r2SCAN+U run on MgMn2O4 in I4_1/amd finished: density = 4.30 g/cm³
DFT-PBE run on LuOs2 in Fd-3m finished: density = 17.45 g/cm³, cohesive energy = 7.29 eV/atom, states at Fermi level = 1.14 per eV per atom
DFT-r2SCAN run on Fe2Ge in Pbcm finished: density = 8.46 g/cm³, cohesive energy = 4.28 eV/atom
r2SCAN+U run on K4V7SbO20 in Pc finished: density = 3.30 g/cm³, energy above competing phases = 22 meV/atom